According to DFT-PBEsol, the ledge along [0001] on the (101̄0)-oriented surface of Ru in P6₃/mmc, No. 194 (one-layer step derived from non-reconstructed vicinal (61̄5̄0), 14.8 Å terraces capped by a narrowly spaced plane pair, energetically preferred edge termination at the PBEsol level, its lowest-coordination site being Ru with 7 nearest neighbors, mean value for Ru atoms having 10 neighbors inside a 3.15 Å radius) has an outward relaxation perpendicular to the vicinal surface relative to the bulk-terminated position of -0.01 angstrom, a mean bond strain with respect to the bulk crystal of -0.7 % and an εd − EF (occupied states only) of -3.05 eV.